crystal & space group & system & method & remark & result \\
\hline
elemental silicon & Fd-3m, #227 & primary knock-on silicon atom, bonded to 4 Si, 144-atom cell at 0 K, kicked along [-0.46 -1 -0.53], 60° from pointing at a bonded neighbour, on a line that passes 0.8 Å from the Si atom 4.4 Å ahead & r2SCAN molecular dynamics & not checked against measurements; may be too low, as the damage wasn't relaxed; from the kinematics of one head-on collision with a free atom & E_min of H ions to transfer E_d (any surviving defect) 93.4 eV; E_min of He ions to transfer E_d (any surviving defect) 28.6 eV; E_min of B ions to transfer E_d (any surviving defect) 15.6 eV; E_min of F ions to transfer E_d (any surviving defect) 13.0 eV; E_min of Ar ions to transfer E_d (any surviving defect) 12.9 eV; E_min of As ions to transfer E_d (any surviving defect) 15.8 eV \\
monoclinic hafnium dioxide & - & H-F pair (H(i)–F(i)), net spin 1 μB at charge -1 and 0 μB at charge -2, in a metastable form at charge -2 & DD-r2SCAN & one charge is never the lowest (negative U); the pair isn't bound at some charges; such barriers missed their lab check, and real ones can be far lower & electron capture barrier E_b (classical, CCD, initial charge state q = -1) 0.08 eV; activation barrier for capture of an electron at charge -1, Marcus model 0.08 eV \\
indium monoarsenide & - & Sn replacing As (SnAs), charge -1, no free-carrier scattering, 1e20 defects/cm³ & PBEsol (partly with r2SCAN force constants) + T-matrix and Boltzmann transport & the same calculation in r2SCAN missed its lab check on dopants that give free carriers; the host's gap nearly or wholly closes in this functional & lattice thermal conductivity at 300 K with defect scattering from the mass difference only 19.1 W m-1 K-1 \\
the reaction CH2CH(CH2)O* → CH2CHCH2* + O* on Mo(110) & - & - & rev-vdW-DF2 & this method missed its lab check & forward barrier E_a,fwd, referenced to the adsorbed reactant 0.08 eV \\
Ce-substituted Pca2₁ HfO2, 12.5% of cation sites & - & (111) film at -2% biaxial strain, one quasi-random Hf28Ce4O64 cell, single domain, axis 1 the long one and 3 along the polarization as counted from fluorite & GGA-PBEsol & not checked against measurements & piezoelectric strain coefficient d33,f of a clamped thin film, normal to the film plane -3.36 pm/V \\
decomposition of adsorbed SiIN(C(CH3)(NCH3))(CH3) to adsorbed N,N'-dimethylacetamidinate and adsorbed SiI over the Co/Si-terminated (100) surface of CoSi & - & Me-amd: N,N'-dimethylacetamidinate & RPBE//rev-vdW-DF2 & an adsorbate has partly split; close to its periodic image, so may depend on the cell's size & forward barrier E_a,fwd, referenced to the adsorbed reactant 0.31 eV \\
aluminium nitride & - & vacancy-B pair (VAl–BAl), in its lowest form at each charge & DD-r2SCAN & not checked against measurements & relaxation volume ΔV_rel of the -2 charge state, Fermi energy at the valence band edge -4.4 Å3; V_rel (q = -2, E_F = CBM) -18.5 Å3; biaxial strain coefficient of the formation energy ((001) plane, tensile strain positive) in charge state -2, Fermi energy at the valence-band maximum -167 meV/%; dE_f/dε for uniaxial stress ∥ [100] (ε > 0 in tension, q = -2, E_F = E_VBM, min. over orientations) -89 meV/%; maximum strain derivative of the defect formation energy over orientations, uniaxial tension along [100], charge state -2, Fermi level at the VBM -38 meV/% \\
interstitial H in amorphous In-Zn oxide (In:Zn = 2:1) & - & mean over sites & HISS & a learned potential made the glass; not checked against measurements; some of its traps are shallow in r2SCAN, and may ionise in a larger cell & energy of a hydroxyl group with two neighbouring trapped electrons, referenced to the hydride (net charge -1) -0.36 eV \\